First-principles data

gas-phase dissociative electron attachment e⁻ + SiI(NMe2) → Si(NMe2)⁻ + I by CCSD(T)//ωB97X-D3(BJ) (remark: not checked against measurements; a ground state's spin is unsure) -> thermochemical reaction threshold ΔE(0 K) 2.81 eV
SiH$_3$SiH$_2$ adsorbed on the Cu (111) facet by optB88-vdW//rev-vdW-DF2 (remark: the same calculation in rev-vdW-DF2 missed its lab check) -> ΔE$_f$ [SiH$_4$(g)/H$_2$(g) reference] -0.59 eV
the reaction SiHN(CH3)2* → N(CH3)2* + SiH* on W(110) by harmonic transition-state theory on rev-vdW-DF2 (remark: this method missed its lab check on barriers) -> lg(k$_{fwd}$/s⁻¹) at 200 °C 10.5, lg(k$_{fwd}$/s⁻¹) at 300 °C 11.1, lg(k$_{fwd}$/s⁻¹) at 400 °C 11.5, log10 k$_b$ (s⁻¹ per site, unit coverages) at 300 °C 6.5
non-crystalline InGaZnO$_4$, 12 O atoms (those within 4 Å of the defect) at an O vacancy (charge +2; the missing O was bonded to 2 In and 1 Zn; nearest metals Zn at 2.1 Å, In at 2.2 Å, In at 2.4 Å, Ga at 3.1 Å and Ga at 3.4 Å) by r²SCAN (remark: not checked against measurements; a learned potential made the glass; without the cell's charged background, about 0.2 eV higher per unit of positive charge) -> initial-state contribution to the mean oxygen 1s binding-energy shift from the same atoms in the absence of the defect 0.30 eV
Si0.5Ge0.5(100)-(2×1), with one F on each dimer atom, etch step (*GeF)(*Si)2SiF + HF(g) → (*Si)2SiF2 + *GeHF (HF breaking the Si-Ge dimer bond), at the Si that starts bonded to F at 1.60, Si at 2.35, Si at 2.36 and Ge at 2.47 Å, whose 2.47 Å bond breaks, 1.22 nm² cell by r²SCAN+rVV10 (remark: one random arrangement of the alloy) -> interatomic distance between the newly bonded Si and F atoms in the product 1.60 Å, interatomic distance between the newly bonded Ge and H atoms in the product 1.52 Å
gallium monophosphide, Ga vacancy (VGa), charge -1, spin 1, about C3v symmetry, nucleus: Ga with 4 P at 2.33 to 2.39 Å, 4.44 Å from the atom with the most spin, mean of 3 alike by PBEsol on HSE06 geometries (remark: rough, as it's sensitive to the k-mesh; the isotropic part lacks core polarization) -> A$_{iso}$(⁶⁹Ga) 5.42 MHz, ⁶⁹Ga anisotropic hyperfine parameter b (A∥ = a + 2b) 1.19 MHz
amorphous HfO$_2$ surface with an OH density of 6.7 nm⁻², reaction C4H10O3P* + H* → C4H10 + HO3P* at a full inhibitor layer of butylphosphonic acid (bound by BuPO3H2 + OH* → PC4H10O3* + H2O; 3.3 per nm²), 1.19 nm² supercell by transition-state theory on rev-vdW-DF2//r²SCAN+rVV10 (remark: r2SCAN+rVV10 missed its lab check on layers' densities and losses; one patch of a glass that a learned potential made; other bonds change too; the loss may only thin the layer; with estimated vibrations) -> log10 of the net rate per site in s⁻¹ at 150 °C, ignoring competing reactions -24.7, log10 of the net rate per site in s⁻¹ at 250 °C, ignoring competing reactions -17.3, log10 of the net rate per site in s⁻¹ at 350 °C, ignoring competing reactions -12.3, log10 of the net rate per site in s⁻¹ at 450 °C, ignoring competing reactions -8.7
bare Mo(110), Mo(CO)6 adsorbed on a full inhibitor layer of pivalic acid (bound by tBuCOOH → C5H9O* + O* + ½ H2; 2.6 per nm²), less one molecule per cell,, 1.54 nm² cell by optB88-vdW//r²SCAN+rVV10 (remark: not checked against measurements) -> ΔE$_{ads}$ for the molecularly adsorbed state (negative = stable) -0.94 eV